Computed values

Crystal & Symmetry & Case & Method & Result \\
\hline
NaDyF4 & P3 & temperature: 300 & DFT-r2SCAN & lattice contribution to the thermal conductivity at 300 K, maximized over direction (Boltzmann equation, r2SCAN functional) 2.46 W/m-K; mean κ_lat at 300 K with no phonon–isotope scattering (r2SCAN phonon BTE) 2.14 W/m-K; four-phonon contribution to the total scattering rate of heat-carrying phonons at 300 K (BTE, r2SCAN) 7.0 %; κ-weighted median phonon MFP (r2SCAN, BTE, 300 K) 24.8 nm; κL along a at 300 K (BTE, r2SCAN) 1.97 W/m-K; κph(300 K) parallel to b from the Peierls–Boltzmann equation at the r²SCAN level 1.97 W/m-K \\
ZnPt2O5 & Cc & - & DFT-r2SCAN & lattice contribution to the thermal conductivity at 300 K, maximized over direction (Boltzmann equation, r2SCAN functional) 14.66 W/m-K \\
tetragonal Ga2MgSiP4 & I-42m & temperature: 300 & DFT-r2SCAN & lattice contribution to the thermal conductivity at 300 K, maximized over direction (Boltzmann equation, r2SCAN functional) 31.16 W/m-K; mean κ_lat at 300 K with no phonon–isotope scattering (r2SCAN phonon BTE) 30.52 W/m-K; four-phonon contribution to the total scattering rate of heat-carrying phonons at 300 K (BTE, r2SCAN) 5.5 %; κ-weighted median phonon MFP (r2SCAN, BTE, 300 K) 333.0 nm; κL along a at 300 K (BTE, r2SCAN) 31.16 W/m-K; κph(300 K) parallel to b from the Peierls–Boltzmann equation at the r²SCAN level 31.16 W/m-K \\
CaPb4Se5 & R-3m & - & r²SCAN+rVV10 & lattice contribution to the thermal conductivity at 300 K, maximized over direction (Boltzmann equation, r2SCAN functional) 1.11 W/m-K \\